{"formula": "m-Hf0.5Zr0.5O2 (-111) slab in vacuum (P21/c, 6 cation layers)", "case": "Hf and Zr in alternate planes, with 2 H2O taken up on each face, doped with 1 La for Hf and 1 interstitial H per 44 Å² cell, dopants in the second cation layer at the face with the higher vacuum level before doping", "xc": "PBEsol on r²SCAN+rVV10 geometries", "remark": "not checked against measurements", "energy to dissolve hexagonal La2O3 along with H2O in the host and precipitate monoclinic HfO2 [eV per La]": 0.656}
{"formula": "a free-standing (101) film of 6 cation layers cut from anatase (I41/amd) TiO2", "case": "2×1 cell, bare, doped with 1 La for Ti and 1 interstitial H per 39 Å² cell, dopants in the second cation layer", "xc": "one-shot HSE06 on r²SCAN+rVV10 orbitals and geometries", "remark": "not checked against measurements", "solution energy (taking up hexagonal La2O3 and H2O and giving off rutile TiO2) [eV per La]": 1.453}
{"formula": "m-ZrO2 (111) slab in vacuum (P21/c, 6 cation layers)", "case": "bare, doped with 1 La for Zr and 1 interstitial H per 49 Å² cell, dopants in the middle layers", "xc": "LDA on r²SCAN+rVV10 geometries", "remark": "not checked against measurements", "energy to dissolve hexagonal La2O3 along with H2O in the host and precipitate monoclinic ZrO2 [eV per La]": 0.409, "unsigned change in vacuum-level step relative to the undoped film [eV]": 0.03}
{"formula": "freestanding (111)-oriented cubic fluorite CeO2 (Fm-3m) film 6 cation layers thick", "case": "1 × 2 lateral supercell, no passivation, La_Ce ×2 and V_O ×1 per 102 Å² cell, dopants in the mid-slab layers", "xc": "LDA on r²SCAN+rVV10 geometries", "remark": "not checked against measurements", "solution energy (taking up hexagonal La2O3 and giving off fluorite CeO2) [eV per La]": 0.232, "unsigned change in vacuum-level step relative to the undoped film [eV]": 0.11}